{"formula": "Ba₃Tl₂O₆", "sg": "I4/mmm, tetragonal", "xc": "rSCAN", "remark": "doubtful: it includes the strain energy of another functional's geometry", "ΔEf [eV atom⁻¹]": -1.99}
{"formula": "LaPdIn₂", "sg": "Cmcm, orthorhombic", "xc": "SCAN", "remark": "doubtful: it includes the strain energy of another functional's geometry", "ΔEf [eV atom⁻¹]": -0.82}
{"formula": "GaAl₄BAs₆", "sg": "Cm, monoclinic", "xc": "GAM", "ΔEf [eV atom⁻¹]": 0.19}
{"formula": "LaY4Si2O12", "sg": "C2/m", "xc": "HSE06", "ΔEf [eV atom⁻¹]": -3.27}